Simulation summary

[r²SCAN] BaSnO2 [P21/c], (001) slab, O-terminated, with Ba2Sn2O2 beneath, from the bulk band edges: ionization potential = 3.37 eV
[HSE06] Ba(AsF6)2 [P1], (001) slab, F-terminated, with F, F and As beneath, from the bulk band edges: ionization potential = 12.44 eV
[HSE06] Co3Cr4(PO4)6 [P-1], (010) slab, terminated by O (out of CrO3), with CrO2 (out of CrO3) and P beneath, from the bulk band edges: ionization potential = 7.55 eV
[r2SCAN+U] Al4Cr2O9 [P-3c1], (0001) surface, ending in Cr over 3 O, from the bulk band edges: ionization potential = 4.88 eV
[HSE06] Ba2YMoO6 [P-1], (001) surface, ending in O over 2 Ba, from the bulk band edges: ionization potential = 2.47 eV
[r2SCAN+rVV10] Ag2HgSnSe2S2 [C2], (001) slab, terminated by half a layer of Hg, with Se beneath, from the bulk band edges: ionization potential = 5.48 eV
[HSE06] K4SrU3O12 [Im-3m], (100) slab, K4O2-terminated, with O beneath, from the bulk band edges: ionization potential = 5.07 eV
[r²SCAN] Ag2VO2(PO4) [C2/m], (20-1) surface, ending in Ag2O over 3 O, from the bulk band edges: ionization potential = 6.71 eV
[r2SCAN+rVV10] Sn2Se3 [Pnma], (101) slab, Sn-terminated, with half a layer of Se and Se beneath, from the bulk band edges: ionization potential = 4.79 eV
[HSE06] DyAgSe2 [P212121], (011) surface, ending in Ag over Se, from the bulk band edges (remark: 4f levels left out): ionization potential = 5.77 eV
[r²SCAN] LiRuF6 [R-3], (01-12) surface, ending in F over 2 F, from the bulk band edges: ionization potential = 9.18 eV
[r²SCAN] RuIrF6 [R-3], (0001) slab, terminated by half a layer of Ir, with 3 F beneath, from the bulk band edges: ionization potential = 7.17 eV
[r²SCAN] BaBPO5 [P3221], (10-10) surface, ending in half a plane of O over half a plane of O and BaP, from the bulk band edges: ionization potential = 7.17 eV
[HSE06] KMgPO4·H2O [Pmn21], (100) slab, O-terminated, with H beneath, from the bulk band edges: ionization potential = 7.63 eV
[r²SCAN] Ca5Ga6O14 [Cmc21], (100) slab, CaGa2O4-terminated, with 2 O beneath, from the bulk band edges: ionization potential = 7.06 eV
[r2SCAN+rVV10] GeAs4Se7 [P-3m1], (10-12) slab, terminated by half a layer of GeSe, with AsSe beneath, from the bulk band edges: ionization potential = 5.11 eV
[r2SCAN+rVV10] YMgInTe3 [Cmcm], (010) slab, In-terminated, with 2 Te beneath, from the bulk band edges: ionization potential = 4.59 eV
[r2SCAN+U] MgMo2O5 [Cmcm], (001) slab, O-terminated, with Mo beneath, from the bulk band edges: ionization potential = 5.64 eV
[r²SCAN] trigonal YOF, (01-12) slab, OF-terminated, with Y beneath, from the bulk band edges: ionization potential = 6.83 eV
[r²SCAN] Ba3Lu2O6 [I4/mmm], (103) slab, Ba-terminated, with 2 O beneath, from the bulk band edges: ionization potential = 3.32 eV
[r²SCAN] Ba2Cu2ThS5 [C2/m], (10-1) surface, ending in half a plane of Cu over S and S, from the bulk band edges: ionization potential = 4.87 eV
[r²SCAN] RuIn3 [P42/mnm], (100) slab, RuIn2-terminated, with RuIn2 beneath, from the bulk band edges: ionization potential = 4.29 eV
[HSE06] CsNdTe2 [R-3m], (10-14) slab, Te-terminated, with CsNd beneath, from the bulk band edges (remark: 4f levels left out): ionization potential = 4.71 eV
[r2SCAN+U] BiCr3(BO3)4 [R32], (01-12) slab, O-terminated, with CrBO (out of BiCrB2O2), O and O beneath, from the bulk band edges: ionization potential = 6.14 eV